First-principles data

| Compound | Space group | Functional | Remark | Result |
|---|---|---|---|---|
| ZrW2MoS8 | Pmm2 | HSE06+D3(BJ) | doubtful: it includes the strain energy of another functional's geometry | formation energy -1.1 eV/atom |
| ScRuSi | P-62m | r²SCAN+SOC | - | DOS within ~0.4 eV of EF 0.271 states/eV per atom |